First-principles data

At the HSE03 level, the Zr₄SnC₂Se (112̄0) surface [P6̄m2] (thickness t = 5.1 Å) shows a N(E) within ~0.2 eV of EF of 0.457 states/eV per atom.
According to r2SCAN+D3(BJ), Br substituting for Te in Zr4S2Se5Te [P3m1] (1 in 4) has a unit-cell parameter a of 3.768 Å, a c lattice constant of 24.68 Å, an average bond length at the dopant site (3 nearest neighbors) of 2.794 Å and a change in cell volume per atom of -0.586 %.